At the PBEsol level, calcium metavanadate [P-31m] shows an average volume per atom of 11.6 Å3/atom.
According to r2SCAN, CaScSb2 [I4/mmm] (+3.6% (001) biaxial strain) has a near-Fermi-level density of states (DOS, window half-width ≈ 0.2 eV) of 0.662 states/eV per atom, a strain energy of 18.80 meV/atom and an average in-plane stress (σxx + σyy)/2 (tensile > 0) of 2.675 GPa.
According to r2SCAN+D3(BJ), ordered HfS1.2Te0.8 [P3m1] has an a of 3.749 Å, a c lattice constant of 31.37 Å, a theoretical density of 6.937 g/cm^3 and a mean distance to the closest neighbouring atom of 2.626 Å.
According to PBEsol, CoCu3In4 [P4/mmm] has a near-Fermi-level density of states (DOS, window half-width ≈ 0.2 eV) of 0.379 states/eV per atom, a spin polarisation near the Fermi level of -26.70 % and a highest spin magnetic moment among all atomic sites of 0.738 μB.